Formula & Method & Result \\
\hline
substitutional Sn on Si site 1 (1 Ge and 3 Si neighbors) in layer 2 of the a-Ti0.50(Si,Ge)0.50/Si0.5Ge0.5 interface (sample 13) & r2SCAN (VASP, relaxed) & ΔE_seg (bulk reference) 0.04 eV; change in electron Schottky barrier height 0.008 eV; extra volume due to the impurity atom 7.38 Å^3 \\
substitutional Ga at the Ge site with 7 Ti and 2 Si neighbours (site 6) in the amorphous layer of the a-Ti0.62(Si,Ge)0.38/Si0.5Ge0.5 contact (sample 4) & HSE06 (VASP, unrelaxed) & ΔE_seg (bulk reference) -0.42 eV; change in electron Schottky barrier height 0.000 eV \\